Formula	Case	Theory	Remark	log10 of the net rate per site in s⁻¹ at 150 °C, ignoring competing reactions	log10 of the net rate per site in s⁻¹ at 250 °C, ignoring competing reactions	log10 of the net rate per site in s⁻¹ at 350 °C, ignoring competing reactions
bare Ru(0001) slab	reaction [C4H7O]* + Hf(MeCp)2Me(OMe) → Me* + [C4H7O]Hf(MeCp)2(OMe)* (Hf(MeCp)2Me(OMe) = methoxo(methyl)bis(methylcyclopentadienyl)hafnium) at a full inhibitor layer of butanal (bound by butanal → C4H7O* + ½ H2; 3.8 per nm²), 1.57 nm² cell, gas at 10 Pa	transition-state theory on rev-vdW-DF2//r2SCAN+rVV10	not checked against measurements; a product has no bond to the surface, and might desorb; an unconfirmed saddle; the product can fall back, so it assumes a further step that takes 1 s; with estimated vibrations	-13.6	-11.9	-10.7